Computed values

Q: What does LDA give for ZrTaAlC in P3m1?
A: The E_form is -0.66 eV atom⁻¹.